DFT results

Task: estimate the transition-state theory on HSE06-D3(BJ)//r²SCAN+rVV10 result for the reaction O-H* + HfCl4 → O-HfCl3* + HCl at a full inhibitor layer of (3-aminopropyl)triethoxysilane (bound by APTES + H* → SiC7H18NO2* + C2H6O; 1.4 per nm²) on amorphous SiO2 with 4.1 OH/nm² (1.45 nm² supercell, gas pressure 10 Pa) (remark: not checked against measurements; from a constrained structure, not a true saddle; one patch of a glass that a learned potential made; the products lie above the transition state; the slab has a lower form; with estimated vibrations).
Answer: Ea(from adsorbed state, 250 °C) in the Arrhenius rate law 0.05 eV, log10 of the rate constant from the adsorbed state in s⁻¹ at 250 °C 12.6 and log10 of the fraction of impinging molecules that react at 250 °C 0.0

Task: estimate the transition-state theory on rev-vdW-DF2//r²SCAN+rVV10 result for the reaction [CH3O3S]* + Mo(CO)6 → [CH3O3S]Mo(CO)5* + CO at a full inhibitor layer of methanesulfonic acid (bound by MeSO3H + NH2* → CH3SO3* + NH3; 3.4 per nm²), less one molecule per cell, on amorphous Si3N4 with 4.3 NH2 and 4.3 NH per nm² (1.16 nm² cell, gas at 10 Pa) (remark: not checked against measurements; its edge-sharing tetrahedra may be unusually reactive; one patch of a glass that a learned potential made; the slab has a lower form; with estimated vibrations).
Answer: Ea(from adsorbed state, 250 °C) in the Arrhenius rate law 1.64 eV, log10 of the rate constant from the adsorbed state in s⁻¹ at 250 °C -3.0, log kb (base 10, backward reaction, s⁻¹) at 250 °C 10.2 and log10 of the fraction of impinging molecules that react at 250 °C -14.9

Q: What does transition-state theory on rev-vdW-DF2//r²SCAN+rVV10 give for the reaction HfCp(NMe2)3 → C11H22HfN3* + H* (by C-H scission; HfCp(NMe2)3 = (cyclopentadienyl)tris(dimethylamido)hafnium) at a full inhibitor layer of CF3COOH (bound by CF3COOH → C2O2F3* + ½ H2; 6.3 per nm²) on pristine Ru(0001) (1.57 nm² supercell, gas pressure 10 Pa) (remark: not checked against measurements; from a constrained structure, not a true saddle; the adsorbed precursor is ionized, so this holds only at about one per cell; the inhibitors move aside, over an unknown barrier; with estimated vibrations)?
A: The Ea(from adsorbed state, 250 °C) in the Arrhenius rate law is 5.43 eV and the log10 of the rate constant from the adsorbed state in s⁻¹ at 250 °C is -44.0.